DFT results

amorphous SiO2 with 4.1 OH/nm², Mo(CO)6 adsorbed on a full inhibitor layer of butanoic acid (bound by nPrCOOH + OH* → C4H7O2* + H2O; 3.4 per nm²), less one molecule per cell,, 1.45 nm² cell, gas at 10 Pa | transition-state theory on r2SCAN+rVV10 (remark: not checked against measurements; one patch of a glass that a learned potential made; the slab has a lower form; with estimated vibrations) | log10 θeq of the intact molecule at 250 °C, neglecting reactions -6.6
a-InGaZnO4 (low density, 5.24 g/cc), Zn atom (bonded to 4 O; 2.03 Å from the defect) at an O vacancy (charge +2; the missing O was bonded to 1 Ga and 2 Zn; nearest metals Zn at 1.9 Å, Zn at 2.0 Å, Ga at 2.2 Å, Zn at 3.3 Å and Ga at 3.5 Å) | LAK on r2SCAN geometries (remark: such values missed their lab check; a learned potential made the glass) | ⁶⁷Zn NQCC (C_Q) 27.2 MHz